Calculated properties

amorphous InGaZnO4 of low density (4.75 g/cm³), Zn atom (bonded to 4 O at 1.91 to 2.02 Å), defect-free, quenched sample 2; HSE06 on r2SCAN geometries (remark: such values missed their lab check; a learned potential made the glass); QCC C_Q for Zn-67: -22.1 MHz
amorphous In-Zn oxide (In:Zn = 1:1), Zn atom (bonded to 4 O; 2.81 Å from the defect) at an O vacancy holding one H (charge +1; as H on metal; the missing O was bonded to 3 In and 1 Zn; nearest metals In at 2.0 Å, In at 2.3 Å, In at 2.5 Å, Zn at 2.6 Å and Zn at 2.6 Å); HSE06 on r2SCAN geometries (remark: such values missed their lab check; a learned potential made the glass); QCC C_Q for Zn-67: -21.4 MHz